compound; symmetry; case; functional; remark; result
solid C9H20BN (SMILES [BH3-][N+]12CCCCC1CCCC2); -; molecular solid, orthorhombic Pnma, 4 formula units per unit cell; rev-vdW-DF2; -; "D_calc 1.076 g/cm^3; shortest lattice parameter 6.065 Å; second-largest lattice constant 11.654 Å; maximum lattice parameter, max(a, b, c) 13.368 Å; lowest Γ-point optical phonon wavenumber 32 1/cm"
Al0.67Sc0.33N in the flat-layer P6_3/mmc-type hexagonal structure (planarity imposed), with Ca on 2.08% and Si on 2.08% of cation sites; -; fully relaxed, single Al30Sc16SiCaN48 SQS; PBEsol; not checked against measurements; total energy relative to the wurtzite structure 48.3 meV per formula unit
Ni2Al3 intermetallic; No. 164; Y-for-Ni substitution, Δμ_i ≤ 0 and vacancy E_f ≥ 0 as the only bounds on the rich limits, no limits from other compounds; RPBE on r2SCAN geometries; not checked against measurements; "solution energy of Y under Ni-rich conditions, relative to bulk Y 3.06 eV; solution energy of Y under Al-rich conditions, relative to bulk Y 1.57 eV"
an adlayer of atomic F on Ir(100); -; 1.19 nm² cell; rev-vdW-DF2; -; "mean formation energy per adsorbate at 15.9 per nm², against F2(g) -2.26 eV; mean formation energy per adsorbate at 18.5 per nm², against F2(g) -2.00 eV; mean formation energy per adsorbate at 21.0 per nm², against F2(g) -1.70 eV"
short-circuited NbN(111)/Al0.86B0.14N(0001)/NbN(111) capacitor with a wurtzite film and Nb-terminated electrodes; -; 8 cation planes across the film, ordered cation sublattice with zigzag chains of the minority species, film's in-plane lattice imposed on NaCl-type NbN, no domain walls; PBEsol with a finer k-mesh on r2SCAN+rVV10 geometries; "the same calculation in HSE06 missed its lab check; an electrode reconstructed; an interface reacted"; "n-type SBH (polarization away from the interface) 1.67 eV; electron barrier Φ_e at the interface with positive bound polarization charge 2.07 eV; depth of the valence-band maximum below the electrode Fermi level (P away from the interface) 2.76 eV; E_F − E_V at the interface that the polarisation points towards 2.36 eV"
bixbyite In2O3; Ia-3; Al on In's site next to Mo on In's site, charge +1, spin 1, on the In site with 6 O at a mean 2.18 Å and the In site with 6 O at a mean 2.19 Å, about C1 symmetry, nucleus: O with 1 Mo at 2.01 Å, 1 Al at 2.15 Å and 2 In at 2.25 to 2.28 Å, 2.01 Å from the atom with the most spin; HSE06; the sign means little, as η is near 1; "nuclear quadrupole coupling constant of ¹⁷O -2.65 MHz; η_EFG 0.90"
aluminum substituting for indium together with added fluorine near the amorphous HfO2/amorphous In2O3 interface; -; distance from interface 1 into the amorphous In2O3: 0.3 Å; r2SCAN; "one site in one model; the passivant doesn't stay bonded at the defect; not checked against measurements"; "binding energy (positive if bound) relative to interstitial F 5.8 Å into the amorphous In2O3, Fermi level at mid-gap of amorphous In2O3 -0.26 eV; E_b(F) referenced to F interstitial 5.8 Å inside a-In2O3, bound > 0, E_F = E_C of a-In2O3 -0.26 eV"
t-phase Hf0.5Zr0.5O2 (P42/nmc) doped with 3.12% Sc (cation-site basis) and 1.56% F (anion-site basis); -; fully relaxed, single Zr16Hf15ScO63F SQS; r2SCAN; "the same calculation in r2SCAN+rVV10 missed its lab check; functionals disagree widely"; "average clamped static dielectric constant 91.0; lowest principal static dielectric constant at constant strain 17.7; second-largest principal static permittivity at constant strain 105.7; highest principal static k value at fixed strain 149.4"
h-BN; No. 194; complex of a C-for-B substitution and a B monovacancy, at the measured lattice, charge -1, spin 1/2, about Cs symmetry, nucleus: N with 3 B at 1.44 to 1.50 Å, 2.47 Å from the atom with the most spin; HSE06; -; "isotropic ¹⁴N hfcc 8.79 MHz; ¹⁴N anisotropic hyperfine constant b (A∥ = a + 2b) 1.29 MHz; ¹⁴N nuclear quadrupole coupling constant 0.30 MHz; η_EFG 0.75; spin-up minus spin-down electron count in the atom's Voronoi cell 0.021 electrons; atomic s spin population ρ_s (PAW sphere) 0.003 electrons"
TaI5* + H* → TaI4* + HI* step on Si-terminated TaSi2(10-12) bearing a H precoverage of 13.8 atoms per nm²; -; surface cell area 1.53 nm²; RPBE//rev-vdW-DF2; "the surface itself rearranges; the layer rearranges into a higher form than its reference, and a lower one may exist; the clean surface was searched harder than the layer; only an estimate, as no saddle converged; it binds differently on the clean surface; the clean surface's value is doubtful"; coverage-induced shift of the transition-state energy from its clean-surface value, both relative to the gas phase 1.15 eV
individual P atom on an uncovered GaN(10-10) substrate; -; -; transition-state theory on rev-vdW-DF2 with r2SCAN+rVV10's prefactor; "the same calculation in r2SCAN+rVV10 missed its lab check on barriers; the search for paths was incomplete"; "adatom hop rate per path along the easy diffusion direction at 25 °C 8e-09 s⁻¹; adatom hop rate per path along the easy diffusion direction at 100 °C 0.00012 s⁻¹; adatom hop rate per path along the easy diffusion direction at 250 °C 7.3 s⁻¹; adatom hop rate per path along the easy diffusion direction at 400 °C 3300 s⁻¹"
amorphous mixed oxide of indium, gallium and zinc in the atomic proportions 1:3:6; -; "O atom (neighbours Ga at 1.89 Å (which has 4 O), Zn at 2.00 Å (4 O), In at 2.15 Å (5 O), Zn at 2.16 Å (3 O); 2.4 Å from the defect) at an O vacancy (charge 0; the missing O was bonded to 1 Ga and 3 Zn; nearest metals Zn at 1.5 Å, Ga at 2.2 Å, Zn at 2.4 Å, Zn at 2.6 Å and Ga at 3.1 Å)"; HSE06 on r2SCAN geometries; "such values missed their lab check; a learned potential made the glass; it may ionize in a larger cell"; "¹⁷O quadrupole coupling constant (C_Q) -2.61 MHz; quadrupolar asymmetry 0.72"
amorphous oxide of Ga and Zn in the atomic ratio 1:5; -; "Zn atom (bonded to 4 O; 3.64 Å from the defect) at interstitial H (charge -1; as H on metal; nearest metals Zn at 1.6 Å, Zn at 1.8 Å, Zn at 3.0 Å, Zn at 3.0 Å and Zn at 3.2 Å)"; r2SCAN; "such values missed their lab check; a learned potential made the glass; usually not the lowest form at this charge"; "⁶⁷Zn quadrupole coupling C_Q (eQV_zz/h) 6.2 MHz; quadrupolar asymmetry 0.80"
amorphous oxide of In and Zn in the atomic ratio 1:1; -; "In atom (bonded to 5 O; 3.80 Å from the defect) at an O vacancy with one H 3.4 Å away (charge -1; as H on metal; the missing O was bonded to 3 In and 1 Zn; the metals nearest to the vacant site are Zn at 1.6 Å, In at 1.9 Å, In at 1.9 Å, In at 2.8 Å and In at 3.4 Å)"; LAK on r2SCAN geometries; "such values missed their lab check, which had only other elements; a learned potential made the glass; it may ionize in a larger cell; metals trap two of the electrons, and in HSE06 such forms are almost never as stable as charge +1"; ¹¹⁵In C_Q -190 MHz
vapor-phase ligand metathesis of WO2Cl2 with SiH(CH3)3 giving WH(O)2Cl and SiCl(CH3)3; -; -; CCSD(T)//ωB97X-D3(BJ); not checked against measurements; H(products) − H(reactants) at 298 K 14.2 kJ mol⁻¹
gaseous GaCl2(hfac); -; name: dichloro(hexafluoroacetylacetonato)gallium; ωB97X-D3(BJ); -; "Hirshfeld partial charge on gallium 0.52 e; Hirshfeld partial charge on each chlorine atom -0.21 e; Hirshfeld charge on the hexafluoroacetylacetonate (hfac) ligand -0.10 e"
aqueous cleavage of the Ge-O bond of GeH2(GeH3)-OH (a cluster model of germanium) by F⁻; -; 3 additional explicit water molecules, 1 M etchant, associative mechanism; ωB97M-V/SMD//B3LYP-D4; "this method missed its lab check; rough, as its top isn't a saddle"; "gas-phase electronic contribution to ΔG‡ at 25 °C 26.8 kJ mol⁻¹; continuum solvation correction ΔΔG_solv to the free-energy barrier at 25 °C -1.1 kJ mol⁻¹; ZPE contribution to ΔG‡ at 25 °C 5.2 kJ mol⁻¹; ΔH‡_thermal (25 °C, excl. ZPE) -0.1 kJ mol⁻¹; −TΔS contribution to ΔG‡ at 25 °C 52.8 kJ mol⁻¹"
hafnon (HfSiO4); -; complex of a Si-on-Hf antisite and an O monovacancy, charge +1, spin 1/2, about Cs symmetry, nucleus: O with 1 Si at 1.59 Å and 1 Hf at 2.00 Å, 3.51 Å from the atom with the most spin, mean of 2 alike; HSE06; this charge is never the stable one; PAW-sphere p spin population of the atom 0.006 electrons
a-InGaZnO4 model prepared by cooling at 270 K/ps; -; "H atom (neighbours Zn at 1.69 Å (which has 4 O), In at 1.94 Å (5 O); nearest O at 2.39 and 2.48 Å) at an O vacancy with one H 3.0 Å away (charge 0; as H on metal; the missing O was bonded to 1 In, 1 Ga and 1 Zn; the metals nearest to the vacant site are Zn at 1.7 Å, In at 2.1 Å, Ga at 2.5 Å, Zn at 3.2 Å and Zn at 3.5 Å)"; HSE06 on r2SCAN geometries; "not checked against measurements; a learned potential made the glass; this form is never the stable one in HSE06"; "¹H isotropic hyperfine coupling constant 6.8 MHz; smallest-magnitude principal value of the ¹H hyperfine tensor 5.9 MHz; A_mid(¹H) (hyperfine principal value of intermediate magnitude) 6.0 MHz; principal value of A(¹H) with the largest magnitude 8.6 MHz"
bare GaAs(110); -; band of the symmetric Mo-O stretch of O bonded to Ga and Mo (one mode per cell) at the reacting site after the step MoO2Cl2 → MoO2Cl* + Cl*, 1.4 nm² cell; PBEsol; the product may have lower forms; harmonic frequency ω 865 1/cm
lanthanum and phosphorus co-doped tetragonal-phase HfO2 (P42/nmc), at 3.12% and 3.12% of cation sites, respectively; -; fully relaxed, single Hf30LaPO64 SQS; PBEsol; "the same calculation in r2SCAN+rVV10 missed its lab check; the tetragonal cell is distorted, and is tetragonal only on average"; energy difference from the polar Pca2_1 phase, E − E(Pca2_1) -13.3 meV per formula unit
4H-SiC; -; complex of a S-for-C substitution and a Si monovacancy, 4H polytype, charge +1, spin 3/2, on the hexagonal site of Si and the quasi-cubic site of C, about Cs symmetry, nucleus: Si with 4 C at 1.84 to 1.89 Å, 1.84 Å from the atom with the most spin, mean of 4 alike; HSE06; "a state with opposed spins is lower; the ground state is unsure; the isotropic part lacks core polarization"; "eigenvalue of A(²⁹Si) closest to zero 10.5 MHz; middle principal silicon-29 HFC value by magnitude 10.8 MHz; ²⁹Si A-tensor eigenvalue of greatest magnitude 11.3 MHz"
gaseous V(NtBu)I3; -; name: (tert-butylimido)triiodovanadium; binary-encounter-Bethe (BEB) theory on G0W0 levels//ωB97X-D3(BJ); not checked against measurements; "electron-impact ionisation rate coefficient for Maxwellian electrons at kT = 2 eV 1.6e-15 m³/s; electron-impact ionisation rate coefficient for Maxwellian electrons at kT = 3 eV 1.1e-14 m³/s; electron-impact ionisation rate coefficient for Maxwellian electrons at kT = 5 eV 6.2e-14 m³/s; electron-impact ionisation rate coefficient for Maxwellian electrons at kT = 10 eV 2.8e-13 m³/s"
(101) surface of α-cristobalite SiO2 with 4.9 Q³ silanols/nm²; -; band of the torsion of OH bonded to Si (one mode per cell) at the reacting site before the step Hf-O-H* + SiCl4 → Hf-O-SiCl3* + HCl (earlier: HfCl4 binds at O-H and loses Cl as HCl, then H2O replaces the grafted group's Cl with OH, releasing HCl (three times)), cell area 1.6 nm²; r2SCAN+rVV10; not checked against measurements; surface-normal component of the infrared intensity per cell 24 km/mol
Ni; No. 225; free-standing [111] NW (diameter 0.47 nm), periodic cell of 10 atoms, current parallel to the wire, at 300 K; r2SCAN on rescaled PBEsol geometries; "not checked against measurements; a lower magnetic state may have been missed; very sensitive to the Fermi level"; "ballistic conductance for a Fermi level shift of -0.2 eV 2.43 G₀; ballistic conductance for a Fermi level shift of -0.1 eV 1.88 G₀; ballistic conductance for a Fermi level shift of +0.1 eV 3.47 G₀; ballistic conductance for a Fermi level shift of +0.2 eV 4.18 G₀"
nickel silicide (NiSi); No. 62; MnP-type, b < a < c, uniaxial strain perpendicular to (010), transverse lattice vectors fixed; r2SCAN; past the first instability in r2SCAN; "bond length d of the most stretched Si–Si pair at a tensile strain of 15% 2.919 Å; bond length d of the most stretched Si–Si pair at a tensile strain of 18% 2.984 Å; bond length d of the most stretched Si–Si pair at a tensile strain of 21% 3.058 Å; bond length d of the most stretched Si–Si pair at a tensile strain of 24% 3.140 Å; bond length d of the most stretched Si–Si pair at a tensile strain of 27% 3.232 Å; bond length d of the most stretched Si–Si pair at a tensile strain of 30% 3.341 Å"
tetragonal polymorph of Hf0.5Zr0.5O2 (P42/nmc) with titanium replacing 12.5% of the host cations; -; in-plane cell vectors of the polar phase's (001) plane scaled by -2% biaxial strain, own orientation of lowest energy, one special quasi-random Hf14Zr14Ti4O64 cell; r2SCAN+rVV10; the tetragonal cell is distorted, and is tetragonal only on average; "effective CN of Ti 4.8; average bond distance of Ti to its bonded neighbors 1.908 Å; effective CN of Hf 6.2; average bond distance of Hf to its bonded neighbors 2.104 Å; effective CN of Zr 6.6; average bond distance of Zr to its bonded neighbors 2.136 Å"
amorphous mixed oxide of indium, gallium and zinc in the atomic proportions 3:1:1; -; O atom (bonded to 3 In and 1 Ga at 1.86 to 2.32 Å), quenched, defect-free, sample ID 8; r2SCAN; "such values missed their lab check; a learned potential made the glass"; "¹⁷O quadrupole coupling constant (C_Q) -2.97 MHz; quadrupolar asymmetry 0.35"
homogeneous gas reaction InF3 + GeH3 → InF2 + GeH3F (abstraction route); -; -; CCSD(T)//ωB97X-D3(BJ); -; H(products) − H(reactants) at 298 K -97.9 kJ mol⁻¹
α-AlF3(01-12) with one added AlF3 unit; -; reaction Al* + F* + iPrOH(g) → Al(OiPr)* + HF(g) at the added Al atom (originally bonded to 5 F), 1.92 nm² cell; HSE06-D3(BJ)//r2SCAN+rVV10; not checked against measurements; ΔE_rxn for the ligand-uptake step -0.17 eV
hafnium carbide (HfC); No. 225; solute Mo atoms, Δμ_i ≤ 0 and vacancy E_f ≥ 0 as the only bounds on the rich limits, no limits from other compounds; r2SCAN; not checked against measurements; "activation energy for interstitial diffusion at equilibrium under Hf-rich conditions, referenced to the most stable site 9.21 eV; activation energy for interstitial diffusion at equilibrium under C-rich conditions, referenced to the most stable site 10.66 eV"
gas-phase proton-transfer reaction WH3(O)F + H2 → WH4(O) + HF; -; -; collision-limit rate theory on PW6B95-D3(BJ)//ωB97X-D3(BJ); "the same calculation in ωB97M-V missed its lab check on rates; no saddle was found, and the real rate may be far lower"; "decadic logarithm of an upper limit on the reaction rate constant in cm³ per molecule per second at 100 °C in the high-pressure limit -34.2; decadic logarithm of an upper limit on the reaction rate constant in cm³ per molecule per second at 200 °C in the high-pressure limit -28.6; decadic logarithm of an upper limit on the reaction rate constant in cm³ per molecule per second at 300 °C in the high-pressure limit -25.0; decadic logarithm of an upper limit on the reaction rate constant in cm³ per molecule per second at 400 °C in the high-pressure limit -22.4"